Simulation summary

Crystal & Space group & System & Functional & Remark & Mean transverse strain [%] \\
\hline
ordered Sc$_{0.6}$In$_{0.4}$N & I4/mmm & ε_[001] = +0.75%, uniaxial & DFT (PBE) & - & -0.199 \\
Sn$_{2}$PbSi & R3m & ε_[0001] = -2%, uniaxial & r2SCAN meta-GGA & - & 0.425 \\
CdHgSTe & P3m1 & ε_[0001] = +2.4%, uniaxial & DFT (PBEsol) & - & -0.741 \\
GeSb$_{2}$Te$_{4}$ & R$\bar{3}$m & ε_[1$\bar{1}$00] = +1%, uniaxial & DFT (PBEsol) & - & -0.412 \\
Cd$_{3}$SeTe$_{2}$ & P3m1 & ε_[0001] = +1%, uniaxial & r2SCAN meta-GGA & - & -0.313 \\
GeScBiTe$_{4}$ & I$\bar{4}$m2 & ε_[001] = +2%, uniaxial & r2SCAN meta-GGA & - & -0.151 \\
ordered PdSi$_{0.5}$Ge$_{0.5}$ & P2$_{1}$ & ε_[010] = -3%, uniaxial & DFT (PBE) & - & 1.921 \\
VTaC2 & R-3m & +2.25% uniaxial strain along [0001] & DFT (PBE) & - & -0.500 \\
Mo$_{3}$TlTe$_{3}$ & P6$_{3}$/m & ε_[0001] = -0.8%, uniaxial & DFT (PBEsol) & - & 0.297 \\
LaYO$_{3}$ & P3m1 & ε_[0001] = -2%, uniaxial & DFT (PBEsol) & - & 0.538 \\
TiRuO$_{3}$ & R3c & ε_[0001] = -1%, uniaxial & r2SCAN meta-GGA & - & 0.513 \\
Sc2LuAlO6 & P-6m2 & -3% uniaxial strain along [0001] & DFT (PBEsol) & - & 0.823 \\
MgZnCu & Imma & ε_[100] = +3.6%, uniaxial & DFT-LDA & doubtful & -0.845 \\
TaZrCN & P3m1 & ε_[1$\bar{1}$00] = -2.4%, uniaxial & DFT (PBEsol) & - & 0.554 \\
In$_{4}$GaAlN$_{6}$ & P3m1 & ε_[11$\bar{2}$0] = -1%, uniaxial & DFT-LDA & - & 0.289 \\
alpha-Si3N4 & P31c & +1.5% uniaxial strain along [1-100] & DFT (PBEsol) & - & -0.364 \\
NaLaTi$_{2}$O$_{6}$ & P4/mmm & ε_[110] = -0.8%, uniaxial & DFT (PBEsol) & - & 0.217 \\
Hf$_{3}$P$_{2}$S$_{3}$ & P$\bar{6}$2m & ε_[11$\bar{2}$0] = +3.6%, uniaxial & DFT (PBEsol) & - & -0.971 \\
BaPbOS & R3m & +1% uniaxial strain along [0001] & DFT (PBE) & - & -0.257 \\
LaNi$_{2}$P$_{2}$ & I4/mmm & ε_[110] = +1%, uniaxial & DFT (PBE) & - & -0.331 \\
1T-HfSe$_{2}$ & P$\bar{3}$m1 & ε_[11$\bar{2}$0] = -0.5%, uniaxial & PBE+D3(BJ) & - & 0.086 \\
Sn$_{6}$SiO$_{8}$ & P6$_{3}$mc & ε_[0001] = +0.5%, uniaxial & DFT (PBE) & - & -0.087 \\
Ti$_{3}$Mn$_{3}$Sn$_{2}$ & P$\bar{6}$m2 & ε_[0001] = +1%, uniaxial & DFT (PBE) & doubtful & -0.248 \\
corundum-type Ga$_{2}$O$_{3}$ & - & ε_[0001] = +2.4%, uniaxial & DFT (PBE) & - & -0.510 \\
MoN & P63/mmc & -1.5% uniaxial strain along [0001] & DFT (PBE) & - & 0.406 \\
PbSn$_{2}$C$_{3}$ & P3m1 & ε_[0001] = -2%, uniaxial & DFT (PBEsol) & - & 0.361 \\
TiHfCN & R3m & ε_[1$\bar{1}$00] = +3.6%, uniaxial & DFT (PBE) & - & -0.701 \\
4H-SiC & - & ε_[1$\bar{1}$00] = +2.4%, uniaxial & DFT (PBEsol) & - & -0.342 \\
VSi$_{5}$C$_{6}$ & P$\bar{4}$m2 & ε_[001] = +0.75%, uniaxial & DFT (PBEsol) & - & -0.212 \\
Ga$_{2}$NAs & R3m & ε_[1$\bar{1}$00] = -0.75%, uniaxial & DFT (PBE) & - & 0.201 \\
wurtzite BP & P6$_{3}$mc & ε_[11$\bar{2}$0] = +3%, uniaxial & DFT (PBE) & - & -0.268 \\
TaSbO5 & Pm & +3.6% uniaxial strain along [010] & DFT (PBE) & - & -0.137 \\